Simulation summary

At the DFT-HSE06 level, a Pt_i center in bromellite (beryllia) (remark: a lower state may be missing; spin-orbit coupling matters here, and is left out; less sure for a partly filled d or f shell; the host's gap may be too narrow; this method missed its lab check) shows a donor level (+/0) above Ev of 3.49 eV, a donor level (+/0) below Ec of 6.07 eV, a transition level (0/2-) above Ev of 6.80 eV, a transition level (0/2-) below Ec of 2.77 eV, a transition level (2-/4-) above Ev of 8.61 eV and a transition level (2-/4-) below Ec of 0.95 eV.

According to r2SCAN ΔSCF, an Y_In center in indium(III) phosphide (charge 0, atom: In with 4 P at 2.55 to 2.56 Å, 4.2 Å from the defect) (remark: such values missed their lab check, which had only other elements; one k-point can split like atoms by about 0.3 eV) has an In 3d XPS chemical shift relative to the defect-free host of 0.01 eV, an initial-state contribution to the In 3d core-level shift relative to the perfect crystal of 0.01 eV and a final-state contribution to the In 3d core-level shift relative to the perfect crystal of 0.00 eV.

At the DFT-HSE06 level, a Pd_Ga center in gallium(III) phosphide (net spin moment: 2 μB for charge -1, 1 μB for charge -2) (remark: the spin is unsure; such values missed their lab check) shows a full width at half maximum of the emission band at 0 K for electron capture at charge -1 of 0.13 eV and a full width at half maximum of the emission band at 0 K for hole capture at charge -2 of 0.14 eV.

According to ωB97M-V//ωB97X-D3(BJ), the gas-phase oxidative addition Ru(acac)2(CO) + HI → RuH(acac)2I(CO) (acac: acetylacetonate) (remark: this method missed its lab check on activation energies) has a 298 K enthalpy of the transition structure for elementary step 1 of 2 on the singlet PES relative to infinitely separated reactants of -30.0 kJ mol⁻¹.

At the HISS level, a Sn_Hf center in hafnium orthosilicate (space group I41/amd, no. 141) (net spin moment: 1 μB for charge +1, 0 μB for charge 0) (remark: this method missed its lab check) shows a donor level (+/0) above Ev of 0.53 eV and a donor level (+/0) below Ec of 7.68 eV.

According to PBEsol ΔSCF on r2SCAN+rVV10 geometries, a surface Hf atom (bonded to 6 O, and to O of the adsorbate; 1.1 Å below the adsorbate-free surface's top heavy atom; one of 2 alike) beside intact adsorbed CO2 on hydroxylated monoclinic HfO2(001), with 7.6 bridging OH per nm² (coverage 0.95 per nm²) (remark: its lab check passed, but had no case like this; a bond of the surface opens; less sure for a transition metal in a compound) has a Hf 4f7/2 chemical shift referenced to the substrate's own Hf 4f7/2 line of 0.20 eV.

At the LAK on r2SCAN geometries level, an In atom (bonded to 6 O; 3.64 Å from the defect) at an O vacancy (charge +2; the missing O was bonded to 2 In and 2 Zn; nearest metals Zn at 1.9 Å, In at 1.9 Å, Zn at 2.0 Å, In at 2.5 Å and Zn at 3.0 Å) in amorphous In-Zn oxide (In:Zn = 1:2) (remark: such values missed their lab check, which had only other elements; a learned potential made the glass) shows a ¹¹⁵In NMR quadrupolar coupling parameter C_Q of 170 MHz.

According to RPBE//r2SCAN+rVV10, the reaction Sn-O-H* + SiH(NMe2)3 → Sn-O-SiH(NMe2)2* + HNMe2 (next cycle's ligand exchange; following O-H* + SnCl4 → O-SnCl3* + HCl and then O-SnCl3* + H2O → O-SnCl2(OH)* + HCl and then O-SnCl2(OH)* + H2O → O-SnCl(OH)2* + HCl and then O-SnCl(OH)2* + H2O → O-Sn(OH)3* + HCl; the grafted Sn is bonded to one O and one OH of the surface) on α-cristobalite SiO2(101) with a single-silanol density of 4.9 nm⁻² (simulation box cross-sectional area: 1.63 nm2) (remark: not checked against measurements; includes a rearrangement of the surface; the starting surface has a lower form) has a binding energy of the reactant to the surface (negative if bound) of 0.32 eV.

According to DFT-r2SCAN, C on O's site with added H near the interface of amorphous Al2O3 on β-Ga2O3(-201) (distance into β-Ga2O3 from interface 1: 3.4 Å) (remark: one site in one model; this method missed its lab check) has a length of the C-H bond, charge +3 of 1.092 Å, a harmonic ν(C-H) at charge state +3 of 3009 cm⁻¹, an anharmonic C–H stretch-mode frequency at charge state +3 of 2879 cm⁻¹, a harmonic ν̃(C–D) for defect charge +3 of 2210 cm⁻¹ and an anharmonic C–D stretching-mode wavenumber (q = +3) of 2138 cm⁻¹.

According to HSE06 on r2SCAN+rVV10 geometries, the HfSSe/GaSe (top/bottom) heterobilayer, AbbA BcA, HfSSe layer sequence S-Hf-Se from below (sites labeled bottom to top, uppercase for anions and lowercase for cations, strained to the same lattice parameter) (remark: not checked against measurements) has a calculated band gap of 1.48 eV.

According to rev-vdW-DF2, SiH3SiH2SiH2 adsorbed on the mixed cobalt/silicon-terminated (100) face of CoSi already covered with 8.5 chlorine atoms per square nanometer (slab area 1.17 × 10⁻¹⁴ cm² per cell) (remark: the surface itself rearranges; the layer rearranges into a higher form than its reference, and a lower one may exist) has a net Bader charge of the adsorbate of 0.25 e, a ΔΦ (after minus before adsorption) of -0.22 eV and a highest harmonic vibrational frequency of the adsorbate of 2219 cm⁻¹.

According to DFT-r2SCAN, a Zn atom (bonded to 4 O; 3.55 Å from the defect) at an O vacancy with one H 3.4 Å away (charge -1; as H on metal; the missing O was bonded to 4 Zn; the metals nearest to the vacant site are In at 1.8 Å, Zn at 1.9 Å, Zn at 1.9 Å, Zn at 2.7 Å and Zn at 3.1 Å) in a-InZnO (In:Zn = 1:3) (remark: not checked against measurements; a learned potential made the glass; it may ionize in a larger cell; metals trap two of the electrons, and in HSE06 such forms are almost never as stable as charge +1; without the cell's charged background, about 0.2 eV higher per unit of positive charge; with the core hole its sign may differ) has a Zn 1s binding energy shift in the initial-state approximation, relative to the Zn mean in the pristine film of 0.18 eV and an initial-state Zn 1s core-level binding energy shift relative to the same atom in the defect-free structure of 0.01 eV.

According to r2SCAN+rVV10//rev-vdW-DF2, the step acac → CH3C(O)CHC(CH2)O + H with all species adsorbed on rhodium (100) (acac: acetylacetonate) (remark: the same calculation in rev-vdW-DF2 missed its lab check) has a forward activation barrier from the adsorbed reactant of 0.18 eV.

According to r2SCAN + one-dimensional multiphonon theory with HSE06 coupling, a Cr_Ti center in rutile (titania) (net spin moment: 1 μB for charge +1, 2 μB for charge 0) (remark: depends on the cell's size; other routes probably dominate; such values missed their lab check badly, and real capture can be far faster) has an electron capture cross section by direct multiphonon emission at 300 K for the defect in charge state +1 of 4.3e-20 cm².

According to RPBE//rev-vdW-DF2, Si2H6* dissociation to 2 SiH3* on Ir(211) pre-covered with 12.8 F atoms/nm² (slab area 1.09 × 10⁻¹⁴ cm² per cell) (remark: not checked against measurements; the layer rearranges into a higher form than its reference, and a lower one may exist; a pose with a barely broken bond is lower; an adsorbed state may be short-lived; it may split as it lands) has a surface reaction energy ΔE, each adsorbate in its own cell of -0.90 eV.

At the ωB97M-V with measured sublimation enthalpies level, the reaction Ni(EtCp)2(g) + 28 O3(g) → Ni(s) + 14 CO2(g) + 9 H2(g) + 28 O2(g) (remark: this method missed its lab check) shows a ΔH_rxn(298 K) of -110.85 eV.

At the DFT-r2SCAN level, a Ti_Zr center in zirconium disilicide (space group Cmcm, no. 63) (element-rich limits at μi = μi(pure element) or where a vacancy formation energy reaches zero, other compounds neglected) (remark: not checked against measurements) shows a solution energy of Ti under Zr-rich conditions, relative to bulk Ti of 0.22 eV and a solution energy of Ti under Si-rich conditions, relative to bulk Ti of -1.36 eV.

According to rev-vdW-DF2, (CH3)2NNH2(ads) on Ru(0001) at a preadsorbed p-cymene coverage of 0.6 nm⁻² (1.59 nm² cell, cymene: p-cymene) has a net Bader charge of the adsorbate of 0.13 e, a ΔΦ (after minus before adsorption) of -0.75 eV and a highest harmonic vibrational frequency of the adsorbate of 3324 cm⁻¹.

According to DFT-PBEsol, an isolated Ni adatom on Au(111) under 3% biaxial tensile strain (remark: the same calculation in r2SCAN+rVV10 missed its lab check on metal adatoms; functionals disagree on its spin) has an adatom binding energy relative to the free atom (negative = bound) of -3.704 eV.

According to r2SCAN+rVV10, Be-substituted polar orthorhombic Hf0.5Zr0.5O2 with Be on 3.12% of cation sites and 1.56% of the O sites vacant to compensate it (+2% biaxially strained (111) film, disorder represented by a single Zr16Hf15BeO63 SQS, concerted polarization flip along the tetragonal pathway) has a transition-state cell volume normalised by the number of cation sites of 34.02 Å^3 and a calculated band gap (at the transition state) of 4.44 eV.

At the r2SCAN ΔSCF on HSE06 geometries level, a Si atom (bonded to 4 O at 1.59 to 1.64 Å; 4.6 Å from the defect's centre; 5.4 Å into the amorphous SiO2 from the other interface) at interstitial H (charge +1; 4.8 Å into the amorphous SiO2 from the interface) in a stack of SiO2/Si(001) under 1.5% biaxial compressive strain (remark: atoms' shifts narrowly missed their lab check; one small model of the interface; the frozen core made Si's shifts 12% too large in test molecules) shows a Si 2p core-level shift (CLS) referenced to the same atom in the defect-free cell of 0.70 eV.

According to r2SCAN+rVV10, a neutral C atom on Si's site in clean Si(001)-2×1, calculated in a cell of four dimers (simulation box cross-sectional area: 1.18 nm2) has a change in the cell's outward dipole (with C in the second atomic layer, from the slab with C in the ninth atomic layer) of -0.01 e Å.

According to DFT-r2SCAN, an In atom (bonded to 6 O; 3.77 Å from the defect) at an O vacancy (charge +2; the missing O was bonded to 1 In and 2 Ga; nearest metals Ga at 1.7 Å, Ga at 2.0 Å, In at 2.5 Å, Ga at 3.0 Å and Ga at 3.0 Å) in a-InGaO (In:Ga = 1:2) (remark: such values missed their lab check, which had only other elements; a learned potential made the glass) has a ¹¹⁵In NMR quadrupolar coupling parameter C_Q of -165 MHz and a quadrupole asymmetry parameter η of 0.83.

At the r2SCAN+rVV10 on rev-vdW-DF2 geometries level, an ordered monolayer of the phosphonic acid C12H24F3O3P (R-PO(OH)2 → RPO3H* + ½ H2, R = 12,12,12-trifluorododecyl) on pristine Al(111) (grafting density 4.15 molecules/nm², 2 per simulation cell) (remark: not checked against measurements) shows a substrate work function before coating of 4.15 eV.

At the DD-r2SCAN level, the O_i–W_In center in IGZO (space group P2/m, no. 10) (ordered cation arrangement, at the In site with 6 O nearest neighbours, mean distance 2.19 Å, net magnetization 0 μB in charge state +3 and 1 μB in charge state +2, metastable structure in charge state +3) (remark: a lower electronic state was found; one charge is never the lowest (negative U); such values missed their lab check) shows an energy released on relaxing charge state +3 from the equilibrium geometry of charge state +2 to its own of 3.33 eV, a Huang–Rhys factor in charge state +3, starting from the geometry of charge state +2 of 81, an effective harmonic phonon energy of the q = +3 potential energy curve in the +3/+2 configuration coordinate diagram of 40 meV, an energy released on relaxing charge state +2 from the equilibrium geometry of charge state +3 to its own of 1.41 eV, a Huang–Rhys factor in charge state +2, starting from the geometry of charge state +3 of 40 and an effective harmonic phonon energy of the q = +2 potential energy curve in the +3/+2 configuration coordinate diagram of 32 meV.

At the r2SCAN + T-matrix and Boltzmann transport level, a Na_Ga center in gallium(III) nitride (q = +1, S = 3/2, without phonon–carrier scattering, n_def = 1×10²⁰ cm⁻³) (remark: this method missed its lab check on dopants that give free carriers; leaves out scattering by the defect's spin or reorientation; the change in the bonds probably reaches beyond the atoms calculated; sensitive to a small gap between the defect's levels) shows an average phonon-defect scattering rate at 1 THz due to the mass difference only of 0.020 ns⁻¹, an average phonon-defect scattering rate at 1.5 THz due to the mass difference only of 0.097 ns⁻¹, an average phonon-defect scattering rate at 2 THz due to the mass difference only of 0.30 ns⁻¹, an average phonon-defect scattering rate at 3 THz due to the mass difference only of 1.5 ns⁻¹, an average phonon-defect scattering rate at 4 THz due to the mass difference only of 5.1 ns⁻¹ and an average phonon-defect scattering rate at 6 THz due to the mass difference only of 38 ns⁻¹.

According to harmonic transition-state theory on RPBE//rev-vdW-DF2, CH3C(CH2)CH2* → CH3C(CH)CH2* + H* on θ-CuAl2(101) (Al/Cu-terminated) has a 300 °C reverse rate constant per site at unit coverages, log10(k/s⁻¹) of 4.7.

At the DD-PBE0 on HSE06 geometries level, the Al_Y–Al_Y center in cubic yttrium(III) oxide (space group Ia-3, no. 206) (charge +1, spin 1/2, on the Y site with 6 O at a mean 2.28 Å and the Y site with 6 O at a mean 2.28 Å, about C1 symmetry, nucleus: O with 1 Al at 1.82 Å and 2 Y at 2.33 to 2.35 Å, 2.84 Å from the atom with the most spin) (remark: a lower, rearranged state exists) shows a ¹⁷O isotropic hyperfine coupling constant of -11.2 MHz, a ¹⁷O dipolar hyperfine coupling T (A∥ = a_iso + 2T) of -11.4 MHz, a ¹⁷O quadrupolar coupling constant CQ of -2.39 MHz and a net spin within the atom's Voronoi cell of 0.065 electrons.

At the LAK on r2SCAN geometries level, an O atom (bonded to 3 In; 3.57 Å from the defect) at an O vacancy holding two H (charge +2; as one H on metal and a hydroxyl; the missing O was bonded to 4 In; nearest metals In at 1.9 Å, In at 2.0 Å, In at 2.4 Å, In at 2.6 Å and In at 3.3 Å) in a-InZnO (In:Zn = 2:1) (remark: such values missed their lab check; a learned potential made the glass; includes a lasting rearrangement of the glass) shows a ¹⁷O quadrupolar coupling constant C_Q of 4.14 MHz.

According to HSE06 at r2SCAN's lattice, the P_Ge–Ga_Si center in zinc-blende SiGe (space group F-43m, no. 216) (an ordered alloy, charge 0, C3v symmetry, local vibrational mode: the 2nd highest of 4, mainly a stretch of Ga-P, in a phonon gap) (remark: its lab check passed, but had no case like this) has a harmonic wavenumber for a supercell of 64 lattice sites with single-k-point sampling of 300 cm⁻¹.

At the optB88-vdW on rev-vdW-DF2 geometries level, an ordered monolayer of the carboxylic acid C12H25NO2 (R-COOH → RCOO* + ½ H2, R = 11-aminoundecyl) on pristine Co(0001) (grafting density 3.81 molecules/nm², 1 per simulation cell) (remark: not checked against measurements; uncertain by about 0.2 μB) shows a Δμ_spin of the ferromagnetic slab (coated − uncoated) of -0.1 μB per molecule.

According to r2SCAN+rVV10, a vacuum-separated ZrO2 (-111) slab containing 6 cation layers and constructed from the monoclinic structure (space group P21/c) (with 2 H2O taken up on each face, doped with 1 Si for Zr per 44 Å² cell, dopants in the middle layers) (remark: not checked against measurements; sensitive to the arrangement of H) has an absolute value of the change in the vacuum potential jump on dopant incorporation of 0.46 eV.